| Compound | Case | Theory | Remark | ¹⁷O quadrupole coupling C_Q (eQV_zz/h) [MHz] |
|---|---|---|---|---|
| InGaZnO4 with an amorphous structure | O atom (bonded to 1 In, 1 Ga and 1 Zn at 1.84 to 2.10 Å), pristine, quenched model 6 | LAK on r2SCAN geometries | such values missed their lab check; a learned potential made the glass; the sign means little, as η is near 1 | -5.16 |